Relaxed structures from a DFT study of Co substituting for Al at the coincidence interface of Al3Sc(111) with Ti-terminated TiN(111)

They can include metastable forms and reference structures, such as a clean host or a free molecule. Learned potentials proposed many of the starting structures, and made any amorphous part.

A periodic cell (Al53CoN36Sc18Ti48, net moment 1.7 μB), relaxed in r2SCAN with the first 36 atoms held:
156
Lattice="8.6688 5.0049 0 -8.6688 5.0049 0 0 0 23.9776" pbc="T T T"
N -1.446 0.846 19.349
N 1.444 0.838 19.344
N -2.883 3.336 19.349
N -0.008 3.336 19.349
N 2.896 3.336 19.349
N 5.771 3.336 19.349
N -1.446 5.843 19.344
N 4.334 5.843 19.344
N -4.335 5.851 19.349
N 1.444 5.851 19.349
N 0.007 8.341 19.349
N 2.882 8.341 19.349
Ti 0.006 0.008 20.512
Ti 1.444 2.498 20.512
Ti -5.787 5.013 20.512
Ti -2.884 5.012 20.512
Ti -0.008 5.012 20.512
Ti 2.896 5.012 20.512
Ti 5.772 5.012 20.512
Ti -1.446 7.503 20.512
Ti 4.334 7.503 20.512
Ti -1.446 2.506 20.576
Ti 4.334 2.506 20.576
Ti 1.444 7.511 20.576
Al 0.046 1.645 22.808
Al 2.842 1.645 22.808
Al -7.225 4.228 22.808
Al -1.446 4.228 22.808
Al 4.334 4.228 22.808
Al -2.844 6.65 22.808
Al -0.047 6.65 22.808
Al 5.732 6.65 22.808
Al 2.936 6.65 22.808
Sc -4.335 4.174 23
Sc 1.444 4.174 23
Sc 7.223 4.174 23
Al 0.013 0.01 1.308
Sc -1.446 2.506 1.292
Al 1.443 2.479 1.303
Sc 4.334 2.504 1.287
Al -5.801 5.016 1.303
Al -2.875 5.017 1.307
Al -0.021 5.018 1.305
Al 2.907 5.019 1.305
Al 5.76 5.02 1.304
Al -1.447 7.487 1.306
Sc 1.442 7.507 1.293
Al 4.333 7.49 1.306
Al -1.449 0.837 3.678
Sc 1.439 0.832 3.664
Al -2.883 3.339 3.69
Al -0.011 3.335 3.688
Al 2.894 3.333 3.679
Al 5.773 3.336 3.68
Al -4.337 5.844 3.679
Sc -1.444 5.839 3.675
Al 1.439 5.848 3.691
Sc 4.331 5.844 3.665
Al 0.001 8.334 3.69
Al 2.884 8.342 3.679
Al -2.884 1.682 6.039
Al -0.01 1.673 6.045
Al 2.885 1.676 6.046
Sc 1.445 4.165 6.042
Al 4.321 4.171 6.046
Al -2.911 6.685 6.034
Al 2.873 6.676 6.049
Al 1.435 9.16 6.04
Sc -4.338 4.177 6.058
Al -1.417 4.198 6.112
Sc 7.217 4.166 6.058
Al -0.018 6.615 6.141
Al -4.338 2.537 8.411
Sc -1.459 2.492 8.428
Sc 4.321 2.514 8.421
Al 1.392 2.61 8.433
Al -5.749 5.008 8.41
Al -2.821 5.011 8.387
Co 0.003 4.999 8.433
Al 2.751 4.996 8.438
Al 5.792 4.983 8.407
Al 8.643 4.997 8.41
Al -1.421 7.47 8.395
Sc 1.447 7.534 8.437
Sc 1.449 0.839 10.675
Sc -1.427 5.84 10.673
Sc 4.337 5.843 10.671
Al 0.047 3.396 10.809
Al 1.428 5.785 10.826
Al -5.731 3.367 10.872
Al -2.936 3.37 10.866
Al 2.859 3.36 10.87
Al 5.823 3.363 10.862
Al -4.326 5.797 10.863
Al 7.227 5.794 10.87
Al -0.047 8.377 10.869
Ti -1.442 2.512 13.09
Ti 4.335 2.508 13.104
Ti 1.444 7.51 13.092
Ti -0.007 0.004 13.168
Ti -4.335 2.515 13.169
Ti 1.444 2.518 13.157
Ti -5.773 5.008 13.164
Ti -2.894 5.007 13.165
Ti 0.007 5.007 13.164
Ti 2.881 5.008 13.158
Ti 5.785 5.007 13.163
Ti -1.445 7.519 13.166
N -2.881 1.679 14.325
N -0.007 1.679 14.326
N 2.895 1.679 14.326
N -4.334 4.177 14.332
N -1.445 4.168 14.326
N 1.445 4.177 14.33
N 4.333 4.169 14.326
N 7.224 4.176 14.332
N -2.897 6.682 14.33
N 0.007 6.683 14.328
N 2.881 6.682 14.326
N 1.445 9.172 14.326
Ti -1.445 0.838 15.558
Ti 1.445 0.84 15.556
Ti -5.778 3.342 15.559
Ti -2.891 3.342 15.559
Ti 0.002 3.342 15.557
Ti 2.887 3.342 15.558
Ti 5.782 3.343 15.56
Ti -4.335 5.841 15.56
Ti -1.445 5.843 15.559
Ti 1.446 5.842 15.558
Ti 4.334 5.843 15.556
Ti -0.002 8.347 15.56
N 0 0.005 16.838
N -4.335 2.507 16.837
N -1.445 2.507 16.838
N 1.444 2.507 16.838
N 4.334 2.507 16.838
N -5.78 5.009 16.837
N -2.89 5.009 16.838
N 0 5.009 16.838
N 2.889 5.01 16.837
N 5.779 5.01 16.837
N -1.445 7.512 16.838
N 1.444 7.512 16.838
Ti -2.893 1.672 18.116
Ti 0.001 1.672 18.115
Ti 2.886 1.672 18.117
Ti -7.225 4.178 18.116
Ti -4.335 4.176 18.119
Ti -1.446 4.177 18.117
Ti 1.444 4.176 18.118
Ti 4.333 4.178 18.116
Ti 7.223 4.176 18.119
Ti -2.888 6.677 18.116
Ti -0.003 6.677 18.117
Ti 2.891 6.677 18.116

A periodic cell (Al53CoN36Sc18Ti48, net moment 1.9 μB), relaxed in r2SCAN with the first 36 atoms held:
156
Lattice="8.6688 5.0049 0 -8.6688 5.0049 0 0 0 23.9776" pbc="T T T"
N -1.446 0.846 19.349
N 1.444 0.838 19.344
N -2.883 3.336 19.349
N -0.008 3.336 19.349
N 2.896 3.336 19.349
N 5.771 3.336 19.349
N -1.446 5.843 19.344
N 4.334 5.843 19.344
N -4.335 5.851 19.349
N 1.444 5.851 19.349
N 0.007 8.341 19.349
N 2.882 8.341 19.349
Ti 0.006 0.008 20.512
Ti 1.444 2.498 20.512
Ti -5.787 5.013 20.512
Ti -2.884 5.012 20.512
Ti -0.008 5.012 20.512
Ti 2.896 5.012 20.512
Ti 5.772 5.012 20.512
Ti -1.446 7.503 20.512
Ti 4.334 7.503 20.512
Ti -1.446 2.506 20.576
Ti 4.334 2.506 20.576
Ti 1.444 7.511 20.576
Al 0.046 1.645 22.808
Al 2.842 1.645 22.808
Al -7.225 4.228 22.808
Al -1.446 4.228 22.808
Al 4.334 4.228 22.808
Al -2.844 6.65 22.808
Al -0.047 6.65 22.808
Al 5.732 6.65 22.808
Al 2.936 6.65 22.808
Sc -4.335 4.174 23
Sc 1.444 4.174 23
Sc 7.223 4.174 23
Al 0.019 0.015 1.304
Sc -1.444 2.506 1.288
Al 1.446 2.484 1.303
Sc 4.337 2.506 1.288
Al -5.796 5.02 1.304
Al -2.871 5.02 1.304
Al -0.016 5.019 1.305
Al 2.908 5.02 1.302
Al 5.764 5.02 1.303
Al -1.443 7.488 1.302
Sc 1.447 7.511 1.287
Al 4.336 7.489 1.302
Al -1.443 0.845 3.68
Sc 1.446 0.842 3.666
Al -5.782 3.341 3.678
Al -2.885 3.34 3.681
Al -0.002 3.34 3.683
Al 2.896 3.341 3.679
Al 5.777 3.339 3.678
Sc -1.442 5.843 3.666
Al 1.447 5.849 3.679
Sc 4.336 5.845 3.66
Al -4.334 5.851 3.68
Al 0.007 8.343 3.68
Al -2.882 1.679 6.042
Al 2.891 1.684 6.048
Al 4.335 4.171 6.039
Al -2.897 6.683 6.041
Al 0.008 6.676 6.049
Al 2.885 6.684 6.04
Al 1.444 9.175 6.042
Al 0 1.679 6.054
Sc -4.338 4.183 6.06
Al -1.443 4.175 6.054
Sc 1.447 4.179 6.061
Sc 7.226 4.173 6.06
Al -4.333 2.542 8.42
Sc -1.449 2.509 8.432
Sc 4.331 2.517 8.428
Al -5.771 5.014 8.418
Al -2.909 5.003 8.417
Al 2.883 5.009 8.404
Al 5.804 5 8.419
Al 8.651 5 8.418
Al -1.44 7.526 8.419
Sc 1.448 7.512 8.428
Al 1.415 2.577 8.495
Al 0.038 4.957 8.49
Sc 1.432 0.855 10.699
Sc -1.439 5.829 10.698
Sc 4.327 5.842 10.688
Al -1.424 0.843 10.87
Al -5.728 3.372 10.871
Al -2.878 3.362 10.871
Co 0.025 3.361 10.891
Al 2.755 3.384 10.862
Al 5.828 3.374 10.871
Al 1.413 5.712 10.861
Al -4.335 5.79 10.871
Al -0.051 8.378 10.872
Ti -1.435 2.514 13.093
Ti 4.327 2.512 13.088
Ti 1.444 7.506 13.088
Ti -4.333 2.517 13.17
Ti 1.434 2.518 13.156
Ti -5.778 5.012 13.171
Ti -2.901 5.007 13.17
Ti 0.003 4.995 13.155
Ti 2.887 5.009 13.168
Ti 5.787 5.007 13.169
Ti 8.66 5.003 13.17
Ti -1.443 7.513 13.172
N -2.881 1.678 14.326
N -0.008 1.675 14.327
N 2.893 1.68 14.327
N -4.337 4.177 14.335
N -1.447 4.169 14.326
N 1.445 4.176 14.326
N 4.334 4.168 14.327
N 7.223 4.174 14.335
N -2.901 6.683 14.329
N 0.007 6.678 14.327
N 2.882 6.683 14.328
N 1.443 9.169 14.329
Ti -1.447 0.836 15.561
Ti 1.443 0.839 15.56
Ti -5.778 3.341 15.56
Ti -2.893 3.34 15.562
Ti 0.002 3.342 15.553
Ti 2.886 3.342 15.561
Ti 5.779 3.343 15.559
Ti -4.337 5.843 15.559
Ti -1.445 5.84 15.56
Ti 1.444 5.841 15.56
Ti 4.336 5.844 15.557
Ti -0.002 8.344 15.56
N -0.001 0.004 16.839
N -4.336 2.507 16.84
N -1.446 2.507 16.838
N 1.444 2.507 16.838
N 4.333 2.507 16.839
N -5.781 5.009 16.839
N -2.891 5.009 16.838
N -0.001 5.01 16.838
N 2.888 5.009 16.838
N 5.778 5.009 16.84
N -1.446 7.511 16.838
N 1.444 7.512 16.839
Ti -2.893 1.671 18.117
Ti 0.001 1.672 18.115
Ti 2.887 1.671 18.117
Ti -7.225 4.177 18.116
Ti -4.335 4.176 18.118
Ti -1.446 4.177 18.116
Ti 1.443 4.175 18.119
Ti 4.332 4.177 18.116
Ti 7.223 4.176 18.119
Ti -2.888 6.677 18.115
Ti -0.003 6.677 18.117
Ti 2.89 6.676 18.115
